{"compound": "wurtzite aluminum arsenide", "system": "(10-10) surface, film thickness 13.9 Å", "method": "r²SCAN", "calculated band gap [eV]": 1.84, "lab value": "bulk AlAs (F-43m): band gap 2.16 eV (approximate)"}
{"compound": "rhombohedral Ca4SiGe7", "space_group": "#160", "method": "PET-OMat-S (machine-learned potential)", "heat of formation [eV atom⁻¹]": -0.47}